hybrid DFT (HSE06) run on monoclinic Ga2O3, defect pair of N substituting for O and Zn substituting for Ga, charge +2, spin 1, on the Ga site with 4 O at a mean 1.84 Å and the O site with 3 Ga at a mean 1.91 Å, about C1 symmetry, nucleus: Ga with 4 O at 1.78 to 2.05 Å, 2.77 Å from the atom with the most spin (remark: the ground state is unsure; the isotropic part lacks core polarization) finished: gallium-69 hyperfine parameter along the principal axis of weakest coupling = 28.1 MHz, middle principal value of A(⁶⁹Ga) by magnitude = 28.2 MHz, ⁶⁹Ga A-tensor eigenvalue of largest magnitude = 44.9 MHz
hybrid DFT (HSE06) run on zinc-blende GaAs (space group F-43m), Ir on Ga's site, charge +1, spin 1/2, about C3v symmetry, nucleus: Ga with 4 As at 2.45 to 2.46 Å, 7.97 Å from the atom with the most spin, mean of 3 alike (remark: sensitive to the k-mesh; rough, as it's sensitive to the k-mesh; the isotropic part lacks core polarization) finished: gallium-69 hyperfine parameter along the principal axis of weakest coupling = 20.5 MHz, middle principal value of A(⁶⁹Ga) by magnitude = 20.8 MHz, ⁶⁹Ga A-tensor eigenvalue of largest magnitude = 24.2 MHz